DFT results

Task: estimate the r²SCAN+rVV10 result for Al(NMe2)3 adsorbed on Si(111), with one H on each top Si atom (molecular adsorption, coverage 0.87 nm⁻²).
Answer: min. nonbonded d(N···H), N in adsorbate, H in surface 2.68 Å